Simulation summary

| Formula | System | Functional | Remark | Result |
|---|---|---|---|---|
| gas-phase reaction MgCp(SMe) → MgCp + SMe | - | ωB97M-V//PBE0-D3(BJ) in PySCF | not checked against measurements | enthalpy of bond dissociation at 298 K 324.6 kJ mol⁻¹ |
| graphite(0001) surface | one impact of a neutral 48 eV Ar atom, incident along the normal, aimed at a point 0.1 Å from the highest C atom, on a line that passes 0.10 Å from C at the top and 1.36 Å from C at the top, slab at 0 K, depths below the host's highest atom, negative above it | r²SCAN molecular dynamics | one trajectory, not a mean | depth of the projectile at t = 39.2 fs -0.16 Å; depth of the projectile at t = 75 fs -0.48 Å; depth of the projectile at t = 88.9 fs -1.08 Å; depth of the projectile at t = 102.8 fs -1.77 Å; depth of the projectile at t = 128.6 fs -3.11 Å; depth of the projectile at t = 140.9 fs -3.76 Å |
| structurally distorted (100)-oriented cubic TaN with a bare surface | O atom (bonded to C, and to Ta of the surface) of intact adsorbed acetic acid, coverage 0.65 per nm² | r²SCAN on r²SCAN+rVV10 geometries | the thin slab distorts; the surface is metastable, as it has a lower form; at best metastable, as a reacted form is lower | Q_Bader of O (ground state) -1.22 e; Bader charge of O with the core hole (hole charge included) -0.73 e; adsorbate Bader electron gain in the core-hole state (overstates charge transfer) 0.52 |
| clean (100)-oriented MgO surface | C atom (bonded to H and 2 C; one of 5 alike) of intact adsorbed aniline, coverage 0.71 per nm² | HSE06 ΔSCF on r²SCAN+rVV10 geometries | - | E_B(C 1s) (adsorbate-free surface E_vac = 0, calibrated to one experimental line) 289.67 eV |
| Cl-terminated Si(100)-(2×1), one Cl per surface dimer atom | reaction Cl* + SiHCl3 → H* + SiCl4, 1.18 nm² cell | HSE06-D3(BJ)//r²SCAN+rVV10 | not checked against measurements | reaction energy from the separated reactants to the adsorbed products -0.36 eV; reaction energy from the separated reactants to the separated products 0.06 eV; desorption energy of the gaseous by-product 0.42 eV |
| Ag at the Σ5 symmetric tilt grain boundary on the (210) plane with [001] tilt axis in fcc Rh | substituting for Rh 1.9 Å from the boundary plane, one solute atom per 0.81 nm² | r2SCAN | this method missed its lab check | segregation energy from substitutional solution in bulk rhodium (negative when the solute is bound) -0.44 eV |
| hydroxylated monoclinic HfO2 (-111) facet with 2.3 terminal OH and 2.3 μ-OH groups per nm² | Si atom (bonded to 2 H and 2 N, and to O of the surface) of intact adsorbed SiH2(NHtBu)2, coverage 0.76 per nm² | HSE06 ΔSCF on r²SCAN+rVV10 geometries | not checked against measurements | core-level Si 2p3/2 binding-energy shift (relative to Si bonded to 2 H and 2 N in gaseous SiH2(NHtBu)2) -0.40 eV |
| amorphous SiO2 with 4.1 OH per nm² | reaction O-H* + SiCl4 → O-SiCl3* + HCl, 1.45 nm² cell, gas at 10 Pa | transition-state theory on r²SCAN+rVV10 | this method missed its lab check on sticking probabilities; one patch of a glass that a learned potential made; the slab has a lower form | log10 of the back-reaction rate constant in s⁻¹ at 250 °C -0.5; log10 of the reaction probability per surface collision at 250 °C -10.0 |